DFT results

compound  symmetry  method  result  expt.
ORhY3  Pnma, #62  r²SCAN  density 6.29 g/cm³; energy above competing phases 27 meV/atom; cohesive energy 5.80 eV/atom; states at Fermi level 0.80 per eV per atom  -
Na11AgAl4F24  R3  r²SCAN  density 3.22 g/cm³; energy above competing phases 14 meV/atom; cohesive energy 4.55 eV/atom  -
As5HgIn4  I-4, #82  r²SCAN  density 6.05 g/cm³; energy above competing phases 80 meV/atom; cohesive energy 2.67 eV/atom; states at Fermi level 0.34 per eV per atom  -
β-strontium cyanamide  -  r²SCAN+rVV10  density 3.12 g/cm³; energy above competing phases -392 meV/atom; cohesive energy 5.81 eV/atom  -
B3Ga3O13Zn4  P-43n, #218  r²SCAN  density 4.67 g/cm³; cohesive energy 5.06 eV/atom  -
GeSn2Ta5  I4/mcm, #140  r²SCAN+rVV10  density 13.73 g/cm³; energy above competing phases 192 meV/atom; cohesive energy 6.54 eV/atom; states at Fermi level 0.37 per eV per atom  -
As4Ga2GeZn  I-4, #82  r²SCAN+rVV10  density 5.35 g/cm³; energy above competing phases 8 meV/atom; cohesive energy 3.33 eV/atom  -
Ge6W8Mo3As6Te5Se2S15  P3  r²SCAN+rVV10  density 6.65 g/cm³; energy above competing phases 35 meV/atom; cohesive energy 4.79 eV/atom  -
LaMnTe4  P4/nmm, #129  r²SCAN+rVV10  density 6.01 g/cm³; cohesive energy 3.97 eV/atom; states at Fermi level 0.121 per eV per atom  -
silicon phosphide  P-3m1, #164  r²SCAN  density 2.26 g/cm³; energy above competing phases 8 meV/atom; cohesive energy 4.21 eV/atom  SiP (Cmc21): density 2.4 g/cm³ (powder)
indium monoxide  I4/mmm, #139  r²SCAN  density 5.98 g/cm³  -
Ti2ReOs  Fm-3m  PBEsol  density 13.53 g/cm³; states at Fermi level 0.69 per eV per atom  -